First-principles data

According to PBEsol, TaVNbTe6 (space group No. 8) has a formation enthalpy of -0.41 eV per atom.
At the PBE+D3(BJ) level, In2TeSe (space group No. 160) shows a volume per atom of 32.1 Å^3/atom.
According to PBE+rVV10L, a (010) slab of Ti3MoCN (space group No. 44) (8.4 Å film) has an electronic DOS in a window of about ±0.2 eV centered on the Fermi energy of 0.843 states/eV per atom.
According to PBEsol, a freestanding sheet of Pt3TeS2Se3 has a formation enthalpy of -0.36 eV per atom.
According to PBE, a neutral Zn vacancy in CdZnO2 (space group Cm) (under +3% of biaxial strain in the (10-10) plane (on the ordered crystal's own axes), 36-atom cell) has an avg. 1NN radial relaxation around the defect (+ outward, − inward) of 0.451 Å and a maximum atomic displacement in the host lattice of 0.492 Å.
According to PBEsol, a (001) slab of MnP-type CrP (8.8 Å film) (remark: doubtful) has a mean nearest-neighbour distance of 2.277 Å, a distance between the top and bottom atomic planes of the slab of 7.963 Å and a shortest interatomic distance of 2.251 Å.
At the PBE level, a (100) film of TiO2 (about 9 Å thick, with S for the outermost O) shows a mean nearest-neighbour distance of 1.971 Å, a height difference Δz between the highest and lowest atoms of 10.03 Å and a distance from a substituted site to the nearest host atom in the film of 2.310 Å.
According to PBE, a (010) slab of ZrGeO4 (space group No. 65) (16.7 Å film) has a computed minimum direct band gap of 1.016 eV.
At the PBEsol level, a neutral vacant gallium site (site 4 of 5) in Ga5AlP6 (space group No. 156) (36-atom cell) shows a computed maximum bandgap in the neighbourhood of the Fermi energy of 0.946 eV and a computed ε(lowest unoccupied) − ε(highest occupied) of 0.000 eV.
At the PBE level, hafnium incorporated on the titanium sublattice in C54 TiSi2 (1 in 12) shows a unit-cell parameter a of 4.826 Å, a length of lattice vector b of 8.296 Å, a c-axis lattice parameter of 8.598 Å, an average bond length at the dopant site (10 nearest neighbors) of 2.741 Å and a change in average atomic volume of 1.303 %.
According to r2SCAN, a freestanding sheet of InSb3Te6 (remark: doubtful) has an electron affinity χ of 4.56 eV.
At the PBE level, a neutral native boron interstitial in B2AsSb (space group No. 160) (28-atom cell) shows a maximum atomic displacement in the host lattice of 0.832 Å.